Computed values

According to r2SCAN+D3(BJ), MgAgAsO4 in Cmcm has a calculated VBM–CBM gap of 1.7 eV.
At the HSE06 level, L12 TiAl3 in Pm-3m (+1% biaxial strain in the (001) plane, other dimensions held) shows a calculated VBM–CBM gap of 0.0 eV. As measured, unstrained TiAl3 (phase not stated) has a band gap of 0 eV (metallic, no gap).
At the HSE06 level, SrMg3Si2 in Pn-3m shows a calculated VBM–CBM gap of 0.5 eV.
At the B3LYP level, SrMg2As2 in P-3m1 shows a calculated VBM–CBM gap of 2.5 eV.
At the HSE06 level, NbNi5 in Cmmm shows a calculated VBM–CBM gap of 0.0 eV.
At the HSE06 level, SrPbAs in Cmcm shows a calculated VBM–CBM gap of 0.0 eV.
According to r2SCANh, Cs2Rb2Li2BiSb in Pm has a calculated VBM–CBM gap of 1.5 eV.
According to HSE06, Sr2CaSe3 in P-3m1 has a calculated VBM–CBM gap of 3.1 eV.
At the HISS level, V4AgCuC2 in P-6m2 shows a calculated VBM–CBM gap of 0.0 eV.
According to PBEsol, Pt3Ag in Cmmm has a calculated VBM–CBM gap of 0.0 eV.
According to HSE03+SOC, Mo4IrPt3 in Amm2 has a calculated VBM–CBM gap of 0.0 eV.
According to r²SCAN, InAl5As3Sb3 in P3m1 has a calculated VBM–CBM gap of 0.8 eV.